compound & symmetry & system & method & remark & result \\
\hline
GaN, layered hexagonal, buckling suppressed by constraint, Lu dopant on 33.3% of cation sites & - & lattice-matched in plane to wurtzite (0001), biaxially strained by +2%, one SQS supercell (Ga32Lu16N48) & r2SCAN+rVV10 & - & mean Bader charge of Ga 1.65 e; mean Bader charge of Lu 1.94 e; mean Bader charge of N -1.75 e \\
wet chemical oxidation of the Ga-P bond in GaP (cluster model Ga(OH)2(H2O)-PH2) by aqueous Br2 & - & 3 additional explicit water molecules, 1 M etchant, stepwise oxidation & ωB97M-V/SMD//B3LYP-D4 & this method missed its lab check; no saddle was found, so a constrained structure stands in for it; includes the metal's uptake of water; the metal may hold too few waters & Gibbs energy of the second transition state relative to the separated reactants (Ga-P breaks, 25 °C) -158.7 kJ/mol \\
gallium zinc oxide (amorphous, 1 Ga per 5 Zn) & - & Zn atom (bonded to 4 O; 3.64 Å from the defect) at interstitial H (charge -1; as H on metal; nearest metals Zn at 1.6 Å, Zn at 1.8 Å, Zn at 3.0 Å, Zn at 3.0 Å and Zn at 3.2 Å) & r2SCAN meta-GGA & such values missed their lab check; a learned potential made the glass; usually not the lowest form at this charge & quadrupole coupling C_Q of ⁶⁷Zn 6.2 MHz; field-gradient asymmetry η 0.80 \\
wurtzite GaN & P63mc & Mg on Ga's site, charge -1, C3v symmetry, local vibrational mode: the 2nd highest of 2, in a phonon gap & r2SCAN meta-GGA & its lab check passed, but had no case like this & harmonic wavenumber 367 cm-1; harmonic wavenumber (²⁶Mg in place of ²⁴Mg at the defect's Mg) 362 cm-1 \\
amorphous ZnSnO3 & - & one Ne atom, at one cell's lowest site, centred 2.44 Å from the nearest atom of the undisturbed glass, closest contact Ne to O 2.53 Å & r2SCAN+rVV10 & not checked against measurements; a learned potential made the glass; the energy may include a settling of the glass & solution energy (from the free gas, negative if bound) 0.24 eV; zero-point correction to the solution energy 0.04 eV \\
single Co adatom on Cu(100) with 0.25 ML Au substituted into the top layer & - & - & transition-state theory on r2SCAN+rVV10 & not checked against measurements; the added element's arrangement is assumed & rate per path of hopping in the easiest direction (25 °C) 36 s⁻¹; rate per path of hopping in the easiest direction (100 °C) 5900 s⁻¹; rate per path of hopping in the easiest direction (250 °C) 2e+06 s⁻¹; rate per path of hopping in the easiest direction (400 °C) 4.9e+07 s⁻¹ \\
CH2N adsorbed on the (010) surface of ScSi with mixed Sc/Si termination (lattice parameters c < a < b) & - & - & rev-vdW-DF2 & this method missed its lab check & formation energy (against CH4(g), NH3(g) and H2(g)) 0.86 eV \\
monoclinic HfO2 & #14 & In(Hf)–Li(i) pair, charge -1, spin 1/2, about C1 symmetry, nucleus: In with 7 O at 2.14 to 2.42 Å and 1 Li at 2.42 Å, part of the defect, 4.95 Å from the atom with the most spin & r2SCAN on HSE06 geometries & this charge is never the stable one; the isotropic part lacks core polarization & isotropic ¹¹⁵In hyperfine coupling a 21.9 MHz; axial ¹¹⁵In hyperfine coupling b (A∥ = a + 2b) 0.07 MHz \\
(OH + H)/Si(100)-(2×1) (one pair per dimer, all OH on one side of the row) & - & Cl atom (bonded to Ga; one of 3 alike) of intact adsorbed GaCl3, 0.85 nm⁻² coverage & r2SCAN+rVV10 & the surface is metastable, as it has a lower form & bond length Cl-Ga 2.15 Å; height above the adsorbate-free surface's top heavy atom 0.8 Å \\
Hf(cyclo[CCHCHCHCH])(NH)Cl adsorbed on Hf/N-terminated HfN(100) & - & - & optB88-vdW//rev-vdW-DF2 & the same calculation in rev-vdW-DF2 missed its lab check & formation energy (against Hf(s), CH4(g), HCl(g), NH3(g) and H2(g)) -0.14 eV \\
diamond-cubic Ge & #227 & Bi(Ge)–O(i) pair, N↑ − N↓ equivalent to 1 μB at q = 0 and 0 μB at q = -1 & HISS & one charge is never the lowest (negative U); the pair isn't bound at some charges; such values missed their lab check & emission width at 0 K (hole capture at charge -1) 0.12 eV \\
C & #227 & H_i at the Lomer dislocation, Burgers vector 1/2⟨110⟩, line along ⟨110⟩, glide plane (001), core structure: 5/7 ring, one defect per 10.1 Å of line & r2SCAN meta-GGA & the crystal between the cell's cores is strongly sheared & distance from H to its nearest atom (at the core, charge 0) 1.11 Å; Löwdin charge of H (at the core, charge 0) 0.18 e; Hirshfeld moment of H (at the core, charge 0) 0.04 μB; distance of its best site from the core's centre (charge 0) 1.1 Å; excess Voronoi volume of its best site in the clean core (charge 0) 13.6 % \\
SiMe4 adsorbed on bare Pt(111) & - & coverage 0.94 × 10¹⁴ cm⁻², molecular state & r2SCAN+rVV10 & this method missed its lab check & adsorption energy (negative if bound) -0.67 eV \\
4H-SiC & P63mc & Be on Si's site next to interstitial F, 4H polytype, charge 0, spin 1/2, on the hexagonal site of Si, about Cs symmetry, nucleus: C with 3 Si at 1.84 to 1.85 Å, with the most spin & HSE06 hybrid DFT & - & principal ¹³C hyperfine value (smallest in size) 12.7 MHz; principal ¹³C hyperfine value (middle in size) 13.0 MHz; principal ¹³C hyperfine value (largest in size) 197 MHz; core-polarization part of the isotropic ¹³C hyperfine coupling -70.8 MHz \\
HI* dissociation into H* and I* on Cl-covered Ru(0001) (6.9 Cl atoms nm⁻²) & - & simulation cell of 1.02 nm² in the surface plane & harmonic transition-state theory on optB88-vdW//rev-vdW-DF2 & the same calculation in rev-vdW-DF2 missed its lab check on clean surfaces' barriers & log10 of the forward rate constant in s⁻¹ (200 °C) 11.4; log10 of the forward rate constant in s⁻¹ (300 °C) 11.7; log10 of the forward rate constant in s⁻¹ (400 °C) 12.0; log10 of the backward rate constant in s⁻¹ (300 °C, per site at unit coverages) 2.3 \\
reaction 1/2 [CoCl2]2(g) + 2 SiH(CH3)3(g) → Co(s) + 2 SiCl(CH3)3(g) + H2(g) & - & - & rev-vdW-DF2 & this method missed its lab check, putting depositions too far uphill & electronic reaction energy -2.77 eV; reaction free energy with each gas at 1 bar (200 °C) -2.82 eV; reaction free energy with each gas at 1 bar (300 °C) -2.83 eV; reaction free energy with each gas at 1 bar (400 °C) -2.84 eV \\